Task: estimate the DFT-PBEsol result for substitutional Ti on Si sites at the (112)[1-10] symmetric tilt grain boundary of C11b-MoSi2 (one solute atom per 0.82 nm²) (remark: not checked against measurements; the solute relaxes over 1 Å off that site).
Answer: min E_seg vs. substitutional solute in bulk MoSi2 (E_seg < 0: segregation favored) -1.41 eV

Q: What does DFT-PBEsol give for Si substituting for Mo at the coincidence interface of tetragonal MoSi2(110) with bcc Ta(110) (one antisite atom per 1.06 nm², matched at 3:7 surface cells, rotated by 24.7°, Ta strained by 1.4% and -3.1%) (remark: not checked against measurements; an idealized interface, with no sites tried inside the Ta)?
A: The min E_seg vs. substitutional solute in bulk MoSi2 (E_seg < 0: segregation favored) is -3.15 eV.

Q: What does DFT-r2SCAN give for B substituting for Si at the metastable form of the coincidence interface of tetragonal MoSi2(110) with O-terminated α-quartz SiO2(0001) (substituting for Si 0.6 Å from the interface plane, towards the SiO2, one solute atom per 1.59 nm², matched at 9:7 surface cells, rotated by 19°, SiO2 strained by 4.4% and 4%) (remark: not checked against measurements; an idealized interface, with no sites tried inside the SiO2; the partner has distorted; the clean interface may be only metastable; the host has moments that may be an artifact)?
A: The segregation energy relative to a substitutional site in bulk MoSi2 (negative = favorable segregation) is -0.83 eV.

Task: estimate the DFT-PBEsol result for Mo substituting for Si at the coincidence interface of tetragonal MoSi2(110) with Ru(0001) (one antisite atom per 1.24 nm², matched at 7:19 surface cells, rotated by 4.2°, Ru strained by 1.6% and 1.3%) (remark: not checked against measurements; an idealized interface, with no sites tried inside the Ru).
Answer: min E_seg vs. substitutional solute in bulk MoSi2 (E_seg < 0: segregation favored) -2.81 eV